Computed values

According to r2SCAN+rVV10, Sr6Bi2ON in Fm-3m has a unscreened plasma energy of free electrons of 2.82 eV, a lowest plasmon of 10.17 eV, a sunlight absorbed by an opaque piece of 70 %, a daylight through a 10 nm film of 76 % and a mean interband ε2 from 800 to 2500 nm of 4.5.
At the HSE06 level, CrAuGeSe3 in #63 shows a theoretical least direct gap of 1.09 eV and a theoretical band gap with spin-orbit coupling of 0.79 eV.
At the r2SCAN level, Ir4RhV5 in #123 shows a mean interband ε2 from 800 to 2500 nm of 27.
At the r2SCAN level, CoFe2 in #123 shows a wavelength (dip in reflectance) of 420 nm and a reflectance (dip in reflectance) of 51 %.
At the r2SCAN+U level, Ba2Cu2F7 in P-1 shows a volume of 17.0 Å³ per atom.
According to r2SCAN, NbHfY2N4 in #10 has a volume of 12.6 Å³ per atom.
According to r2SCAN+U, 2H-BaNiO3 in P63/mmc has a field gradient Vzz (Ba) of 14.0 ×10²¹ V/m², a field gradient's asymmetry (Ba) of 0.00, a quadrupole coupling size (Ba) of 79.9 MHz, a highest NQR line (Ba) of 40.0 MHz, a field gradient Vzz (Ni) of 1.49 ×10²¹ V/m² and a field gradient's asymmetry (Ni) of 0.00.
At the r2SCAN level, CmOCl in #129 shows an energy above hull of 0.0 meV/atom, a cohesive energy of 5.91 eV/atom, a density of 9.14 g/cm³, a net moment of 0.00 μB per formula unit and a formation energy with spin-orbit coupling of -3.240 eV/atom.
At the r2SCAN level, AgCu3 in #166 shows a mean interband ε2 from 800 to 2500 nm of 3.0.
At the r2SCAN+U level, CoCeNa2F8 in #10 shows an electrons per atom (filled shells, F 2p) of 5.6 and a band centre from the valence band top (filled shells, F 2p) of -3.34 eV.
At the r2SCAN level, PdCa4N2 in #63 shows an electron density of states mass of 1.2 m_e, an effective density of conduction states at 300 K of 3.2e+19 per cm³, a distance to the next conduction band of 0.01 eV, a hole mass of 0.57 m_e, a hole density of states mass of 3.5 m_e and an effective density of valence states at 300 K of 1.6e+20 per cm³.
According to r2SCAN, aluminium metaphosphate in #9 has a hole mass (at 16° from the normal to the bc plane) of 2.4 m_e, a hole mass (along b) of 5.0 m_e and a hole mass (at 16° from c) of 20 m_e.
According to r2SCAN, MoRhIr2 in Ama2 has an electrons per atom (filled shells, Mo 4d) of 5.1, a band centre from the Fermi level (filled shells, Mo 4d) of -3.65 eV, an electrons per atom (filled shells, Rh 4d) of 8.2, a band centre from the Fermi level (filled shells, Rh 4d) of -3.55 eV, an electrons per atom (filled shells, Ir 5d) of 7.8 and a band centre from the Fermi level (filled shells, Ir 5d) of -4.02 eV.
At the HSE06 level, chromium(III) arsenate in #109 shows a sizes of the largest moments within atomic spheres (Cr) of 2.39 μB.
At the r2SCAN level, IrYC in #131 shows a field gradient Vzz (Y) of 0.47 ×10²¹ V/m², a field gradient's asymmetry (Y) of 0.00, a field gradient Vzz (C) of -4.20 ×10²¹ V/m² and a field gradient's asymmetry (C) of 0.07.
At the r2SCAN+U+rVV10 level, SnMnSr2Cl8 in #10 shows an electron density of states mass of 2.3 m_e, an effective density of conduction states at 300 K of 8.7e+19 per cm³, a distance to the next conduction band of its spin of 0.21 eV, a hole mass of 1.5 m_e, a hole density of states mass of 1.8 m_e and an effective density of valence states at 300 K of 5.9e+19 per cm³.
At the r2SCAN level, CuPdSr in #74 shows a permittivity at 633 nm (ε1) of -3.0 and a permittivity at 633 nm (ε2) of 16.
According to r2SCAN, CeCaNa2F8 in #119 has a hole mass (in the ab plane) of 4.5 m_e and a hole mass (along c) of 2.5 m_e.
At the r2SCAN level, Ti2RuGa3 in P63/mmc shows a field gradient Vzz (Ti) of 2.33 ×10²¹ V/m², a field gradient's asymmetry (Ti) of 0.19, a quadrupole coupling size (Ti) of 13.9 MHz, a highest NQR line (Ti) of 2.97 MHz, a field gradient Vzz (Ru) of 3.18 ×10²¹ V/m² and a field gradient's asymmetry (Ru) of 0.20.
At the r2SCAN shifted to the HSE06 gap level, Cd2LaNaO4 in #139 shows a theoretical onset above band gap of 1.01 eV, an onset of direct absorption at 10 per μm of 3.83 eV, a direct absorption at 589 nm of 0.095 per μm and an efficiency of an ideal solar cell 0.5 μm thick by direct absorption of 6.4 %.
According to r2SCAN, Zn5Ag7 in #12 has an interband ε2 (3 eV) of 6.5 and an interband ε2 (5 eV) of 3.3.
At the r2SCAN level, Au8Cu2Sc in #12 shows an interband ε2 (0.5 eV) of 84, an interband ε2 (0.75 eV) of 49, an interband ε2 (1 eV) of 43, an interband ε2 (1.25 eV) of 38, an interband ε2 (1.5 eV) of 31 and an interband ε2 (2 eV) of 17.
At the r2SCAN level, Au3Ca4As in #139 shows a volume of 23.5 Å³ per atom.
According to r2SCAN+rVV10 shifted to the HSE06 gap, C32H32CuN2O10 in #2 has a refractive index at long wavelengths of 1.75, an electronic permittivity of 3.05, a refractive index at 589 nm of 1.80, a birefringence at long wavelengths of 0.316, a birefringence at 589 nm of 0.379 and a Abbe number of 20.